Calculated properties

Ir1 Rh1 V1 (Cmcm, no. 63) by DFT (r2SCAN) => G 133 GPa, Young's modulus 348 GPa, Poisson's ratio ν 0.30, crystallographic density D_x 14.1 g/cm3, B 295 GPa, universal anisotropy index A^U 0.58
Ag1 Ga7 Sr2 (P-4m2, no. 115) by DFT (r2SCAN) => Sr 4d projected DOS at the Fermi level (states/eV per Sr atom) 0.25, Ag 4d projected DOS at the Fermi level (states/eV per Ag atom) 0.067, Ga 4s projected DOS at the Fermi level (states/eV per Ga atom) 0.028, Ga 4p projected DOS at the Fermi level (states/eV per Ga atom) 0.24
C14H11N5 (P-1, no. 2) by r²SCAN+rVV10 => VB1–VB2 splitting 0.08 eV
eta-carbide W3Ni3C by DFT (r2SCAN) => G 145 GPa, Young's modulus 375 GPa, Poisson's ratio ν 0.30, crystallographic density D_x 14.7 g/cm3, B 308 GPa, universal anisotropy index A^U 0.01